First-principles data

With r2SCAN, we obtain for W (Im-3m, #229) (under [111] uniaxial compressive stress) a (V − V_0)/V_0 at 12% strain in compression of -5.7 %, a (V − V_0)/V_0 at 14% strain in compression of -6.8 % and a (V − V_0)/V_0 at 16% strain in compression of -7.7 %.
With HISS, we obtain for substitutional selenium on the oxygen site (SeO) in quartz (SiO2) (P3221, #154) (total magnetic moment 2 μB for q = +2 and 1 μB for q = +1, metastable configuration at q = +2) (remark: such values missed their lab check) a structural relaxation energy of the q = +2 state from the atomic positions of the q = +1 state of 2.59 eV and a structural relaxation energy of the q = +1 state from the atomic positions of the q = +2 state of 1.74 eV.
With r2SCAN+rVV10, we obtain for vacancy-compensated Al-doped Pca2₁ ZrO2, Al on 6.25% of cation sites and vacancies on 1.56% of O sites (ε_biax = -2%, (001) film, one Zr30Al2O63 SQS, monodomain, axes: 1 long, 3 along P (P = 0 in fluorite)) a clamped-ion C33 of 457 GPa.
With LAK on r2SCAN geometries, we obtain for an O atom (bonded to 3 In; 3.48 Å from the defect) at interstitial H (charge +1; as a hydroxyl; nearest metals Zn at 2.4 Å, Zn at 2.4 Å, In at 2.5 Å, Zn at 2.8 Å and In at 2.9 Å) in a-In–Ga–Zn–O with cation ratio In:Ga:Zn = 5:1:6 (remark: such values missed their lab check; a learned potential made the glass) a ¹⁷O quadrupolar coupling constant C_Q of 3.00 MHz.
With HSE06, we obtain for a regular Al-O bond near the interface of Al2O3 on cation-terminated In0.5Ga0.5As(001) (1.3 Å into the amorphous Al2O3 from interface 1, the upper cation-terminated (001) face of In0.5Ga0.5As against Al2O3, total charge 0, reaction: among the atoms of Al-O + H2, a step that breaks Ga-O, O-Al, O-Al and H-H and forms Ga-H, In-O and O-H) (remark: one path at one site in one model; a more direct path may be much lower; the start differs between HSE06 and r2SCAN; not checked against measurements) a forward activation energy of 2.12 eV.
Calculations on substitutional nitrogen on the oxygen site (NO) in β-Ga2O3 (O site in a shell of 3 Ga, mean radius 1.91 Å, charge states +2 and +1 with net moments of 1 μB and 0 μB respectively, the +1 state being metastable) with HSE06 + one-dimensional multiphonon theory (remark: the host also self-traps holes; from an extrapolated curve; the repulsion is overstated; such values missed their lab check badly, and real capture can be far faster) yield a hole trapping cross-section at 300 K, direct multiphonon mechanism, trap charge +1 before capture of 4.5e-20 cm², a hole trapping cross-section at 150 K, direct multiphonon mechanism, trap charge +1 before capture of 1.5e-21 cm², a hole trapping cross-section at 450 K, direct multiphonon mechanism, trap charge +1 before capture of 2.1e-19 cm², a direct multiphonon rate coefficient for hole capture at T = 300 K into the defect with initial charge q = +1 of 2.7e-13 cm³/s and an activation energy of the hole capture cross section near 300 K for charge state +1 of 0.11 eV.
Calculations on the gas-phase reaction SbH2(iPr) → SbH + C3H8 with transition-state theory on CCSD(T)//PBE0-D3(BJ) (remark: not checked against measurements; the products need a change of spin) yield a log10[k∞(200 °C)/s⁻¹] of -5.7, a log10[k∞(300 °C)/s⁻¹] of -2.4 and a log10[k∞(400 °C)/s⁻¹] of 0.0.
Calculations on MoO2Cl2 adsorbed on a full inhibitor layer of butanethiol (bound by BuSH + OH* → C4H9S* + H2O; 3.3 per nm²), less one molecule per cell, on OH-terminated amorphous HfO2 (6.7 OH nm⁻²) (supercell area 1.19 nm², p_gas = 10 Pa) with transition-state theory on optB88-vdW//r2SCAN+rVV10 (remark: not checked against measurements; one patch of a glass that a learned potential made; with estimated vibrations) yield a log10 θ_mol,eq (fractional, non-reactive) at 400 °C of -5.1.
With rev-vdW-DF2, we obtain for an adlayer of OH on Si-terminated hexagonal MoSi2(10-11) (1.07 nm² cell) (remark: the surface itself rearranges) a surface work function at 3.7 adsorbates/nm² of 4.63 eV, an average Bader charge per adsorbate at a coverage of 3.7 nm⁻² of -0.80 e, a surface work function at 7.5 adsorbates/nm² of 4.12 eV, an average Bader charge per adsorbate at a coverage of 7.5 nm⁻² of -0.81 e, a surface work function at 11.2 adsorbates/nm² of 4.24 eV and an average Bader charge per adsorbate at a coverage of 11.2 nm⁻² of -0.81 e.
Calculations on a freestanding Hf0.5Zr0.5O2 membrane with (-111) faces and 6 cation layers, derived from the monoclinic P21/c polymorph (Hf and Zr in alternate planes, bare, doped with 1 Ti for Hf per 44 Å² cell, dopants in the second cation layer) with PBEsol on r2SCAN+rVV10 geometries (remark: not checked against measurements) yield a dopant formation energy with rutile TiO2 as source and monoclinic HfO2 as sink of 0.323 eV per Ti and a change in the vacuum level difference across the slab relative to the undoped slab (surface closer to the dopants minus surface farther away) of 0.06 eV.
With r2SCAN with HSE06 band edges, we obtain for substitutional yttrium on the gallium site (YGa) in CuAu-ordered Ga0.5Al0.5As (P-4m2, #115) (alloy with ordered site occupancies) an only stable charge state of 0.00 e.
With r2SCAN-D4//ωB97X-D3(BJ), we obtain for electron-attachment-induced NH3 loss from gas-phase GeCl2(NH3) giving GeCl2⁻ (remark: not checked against measurements) a thermochemical onset at 0 K of -0.63 eV.
With r2SCAN+rVV10, we obtain for polar orthorhombic (Pca21) Hf0.5Zr0.5O2 with Be on 3.12% of the cation sites and compensating vacancies on 1.56% of the O sites (stress-free, one quasi-random Zr16Hf15BeO63 cell, lowest unconstrained path found for polarization reversal in 32 formula units) (remark: not checked against measurements) a polarization switching barrier of 29.6 meV per formula unit.
Calculations on the reaction CCN* → CN* + C* on Al/Ir-terminated IrAl(110) with harmonic transition-state theory on optB88-vdW//rev-vdW-DF2 (remark: the same calculation in rev-vdW-DF2 missed its lab check on barriers; the surface itself rearranges) yield a log10 of the forward rate constant in s⁻¹ at 200 °C of -0.4, a log10 of the forward rate constant in s⁻¹ at 300 °C of 1.9, a log10 of the forward rate constant in s⁻¹ at 400 °C of 3.6 and a base-10 logarithm of the per-site reverse rate constant in s⁻¹ at 300 °C and unit coverages of 2.8.
Calculations on the gas-phase dissociation Pd(OAc)2⁺ → Pd(OAc) + OAc⁺ (rearranged) with ωB97M-V//ωB97X-D3(BJ) (remark: not checked against measurements) yield an energy of dissociation at 0 K of 1.49 eV.
With r2SCAN on r2SCAN+rVV10 geometries, we obtain for an F atom (in ClF; bonded to Cl; accepting an H bond from O) of reacted ClF3 (split into ClF2O (with O from the slab, on In) and F (on In)) on amorphous InGaZnO4 with 6.9 OH per nm² (coverage 0.86 per nm²) (remark: one small patch, and a learned potential made the glass; the surface is metastable, as it has a lower form; other products may be lower; less sure, as electrons probably drifted into a level that the hole pulls down) a net Bader charge of the core-ionized fluorine atom, core-hole charge included of 0.06 e and a gain in QTAIM electron population of the adsorbate due to the core hole (exaggerates the charge transfer) of 0.34.
Calculations on the reaction HfCpCl3 → Hf(C5H5)Cl2* + Cl* (HfCpCl3 = trichloro(cyclopentadienyl)hafnium) at a full inhibitor layer of acetylacetone (enol) (bound by Hacac → C5H7O2* + ½ H2; 2.5 per nm²), less one molecule per cell, on bare Ru(0001) (1.57 nm² cell, gas at 10 Pa) with transition-state theory on r2SCAN+rVV10 (remark: not checked against measurements; an unconfirmed saddle; the inhibitors move aside, over an unknown barrier; with estimated vibrations) yield a k_B T² d ln k/dT for the reaction from the adsorbed state at 250 °C of 0.40 eV, a log10 of the frequency factor for reaction of the adsorbed molecule in s⁻¹ at 250 °C of 13.1, a decadic logarithm of the rate coefficient in s⁻¹ for reaction out of the adsorbed state at 250 °C of 9.3, a log10(k_rev/s⁻¹) at 250 °C of 3.3 and a log10 of the one-way (forward) rate per site in s⁻¹ at 250 °C, with no reverse reaction of 4.1.
With ωB97M-V//ωB97X-D3(BJ), we obtain for the gas-phase dissociation TeO2F2⁺ → TeOF2⁺ + O (remark: not checked against measurements; unsure, as CCSD(T) disagrees) an energy of dissociation at 0 K of 0.61 eV.
With ωB97M-V//ωB97X-D3(BJ), we obtain for the reactant complex of the gas-phase reaction HN(CH3)2 + Si(O)(OSiH3)2 → Si(OH)(OSiH3)2(N(CH3)2) (singlet; second reactant: a molecular model of a silanone, which is an Si=O; surface modeled: silica) (remark: not checked against measurements) an enthalpy change from the free reactants at 298 K of -170.2 kJ mol⁻¹.
Calculations on Sb on Si's site next to interstitial N in diamond cubic Si (Fd-3m) (charge +2) with r2SCAN (remark: such values missed their lab check; one k-point can split like atoms by about 0.3 eV; the frozen core may make Si's shifts 10 to 20% too large) yield an initial-state Si 2p BE shift vs. pristine bulk (one atom, 1.2 Å from defect center) of 1.60 eV, an initial-state Si 2p BE shift vs. pristine bulk (one atom, 2.1 Å from defect center) of 1.69 eV, a Si 2p core-electron binding energy shift ΔCEBE referenced to defect-free bulk (initial-state model, mean of 2 atoms at a distance of 3.1 Å from the defect centre) of 0.49 eV, an initial-state Si 2p BE shift vs. pristine bulk (one atom, 3.4 Å from defect center) of 0.62 eV, an initial-state Si 2p BE shift vs. pristine bulk (one atom, 3.5 Å from defect center) of 0.62 eV and a Si 2p core-electron binding energy shift ΔCEBE referenced to defect-free bulk (initial-state model, mean of 2 atoms at a distance of 3.6 Å from the defect centre) of 0.86 eV.
With HSE06 ΔSCF, we obtain for the mean line of the regular Si atoms inside the amorphous SiO2 in a stack of SiO2/Si3N4 interface (remark: one small model of the interface; includes this model's interface dipole) a Si 2p core-level binding energy referenced to the a-Si3N4 VBM (calibrated against one experimental line) of 101.99 eV.
Calculations on a single gas-phase pair of neutral Zn and W atoms (energies in the center-of-mass system, classical scattering by the repulsive branch of the lowest state identified) with scalar-relativistic ωB97M-V (remark: not checked against measurements) yield a momentum-transfer cross section at 100 eV of 4.40 Å², a momentum-transfer cross section at 300 eV of 2.80 Å², a momentum-transfer cross section at 1000 eV of 1.61 Å² and a momentum-transfer cross section at 3000 eV of 0.910 Å².
Calculations on InNbS2 (P-6m2, #187) with r2SCAN + Boltzmann transport with electron-phonon scattering (remark: this method missed its lab check on Hall coefficients for a constant mean free path) yield an ordinary low-field Hall coefficient R_H for B ∥ a at 295 K (negative for electrons) of 9.94 ×10⁻¹⁰ m³/C, a low-field ordinary Hall coefficient R_H at 295 K for B ∥ c of 6.53 ×10⁻¹⁰ m³/C, an orientationally averaged weak-field ordinary Hall coefficient at 295 K of 8.81 ×10⁻¹⁰ m³/C and a phonon-limited μ_H at 295 K (from directional averages) of 13 cm² V⁻¹ s⁻¹.
With transition-state theory on optB88-vdW//r2SCAN+rVV10, we obtain for tricarbonyl(trimethylenemethane)ruthenium adsorbed on a full inhibitor layer of butanethiol (bound by BuSH + OH* → C4H9S* + H2O; 5.6 per nm²) on model native oxide of Cu: Cu2O(100), bridging OH coverage 5.6 per nm² (supercell area 1.43 nm², p_gas = 10 Pa) (remark: not checked against measurements; with estimated vibrations) a log10 θ_mol,eq (fractional, non-reactive) at 250 °C of -9.7.